compound & space group & case & method & remark & result \\
\hline
(101)-oriented alpha-cristobalite SiO2 with 4.9 Q3 Si-OH surface sites per nm² & - & band of the rock of CH3 bonded to O (2 modes per cell) at the reacting site after the step O-H* + SiMe3(OMe) → O-SiMe2(OMe)* + CH4, A_cell = 1.6 nm² & PBEsol & such values missed their lab check in r2SCAN+rVV10; the product may have lower forms & intensity-weighted ⟨ν̃_harm⟩ 1147 cm-1 \\
transition state of neutral hydrolysis of the Sc-O bond in Sc(OH)2(H2O)-OSc(OH)2(H2O) (Sc2O3 cluster) in aqueous solution & - & 3 further explicit waters, in pure water, hydrolysis; at this point: Sc-O breaks & B3LYP-D4/C-PCM & - & length of the Sc–O bond to the leaving group 3.119 Å; magnitude of the imaginary vibrational frequency 52 cm-1 \\
alpha-Al2O3 & No. 167 & silicon substituting for aluminum paired with silicon substituting for aluminum, charge -1, spin 1/2, about C3 symmetry, nucleus: Al with 6 O at 1.89 to 1.97 Å, 2.85 Å from the atom with the most spin & HSE06 & this charge is never the stable one; the isotropic part lacks core polarization & smallest-magnitude principal value of the ²⁷Al hyperfine tensor 5.03 MHz; intermediate-magnitude principal component of A(²⁷Al) -6.93 MHz; largest-magnitude principal component of A(²⁷Al) -6.93 MHz \\
amorphous indium-zinc oxide (1:1 In:Zn) & - & O atom (bonded to 3 In; 3.48 Å from the defect) at interstitial H (charge +1; as a hydroxyl; nearest metals In at 2.6 Å, In at 2.7 Å, In at 2.8 Å, Zn at 3.0 Å and In at 3.1 Å) & r2SCAN & not checked against measurements; a learned potential made the glass; without the cell's charged background, about 0.2 eV higher per unit of positive charge; with the core hole its sign may differ & initial-state O 1s binding energy relative to the average for oxygen in the defect-free film -0.37 eV; O 1s binding energy shift without final-state effects, relative to the same atom in the absence of the defect 0.09 eV \\
N2H4* dissociation to NH2NH* and H* on the Ru(10-15) surface at a Cp precoverage of 1.8 nm⁻² & - & lateral cell area: 1.69 nm² & r²SCAN+rVV10//rev-vdW-DF2 & the same calculation in rev-vdW-DF2 missed its lab check on clean surfaces' barriers & forward barrier E_a,fwd, referenced to the adsorbed reactant 0.71 eV; reverse barrier height, E_b,rev, from products at infinite separation on the surface 1.37 eV \\
ZrN & Fm-3m & free-standing 1.07 nm diameter [110] nanowire, 24 atoms per repeat, as Zr12N12 & r2SCAN & this method missed its lab check on elements' work functions; magnetic here, unlike the bulk, perhaps spuriously & work function Φ 3.70 eV \\
gaseous Nb(SiF2CH3)(CH3)2Cl2 & - & - & ωB97X-D3(BJ) & - & permanent dipole moment 1.94 D \\
wurtzite GaN & No. 186 & molybdenum interstitial defect, charge +1, spin 1/2, about C3v symmetry, nucleus: N with 4 Ga at 1.92 to 2.20 Å and 1 Mo at 2.25 Å, 2.25 Å from the atom with the most spin, mean of 3 alike & r²SCAN on HSE06 geometries & - & ¹⁴N nuclear quadrupole coupling constant 0.67 MHz; local spin population from Voronoi analysis 0.050 electrons \\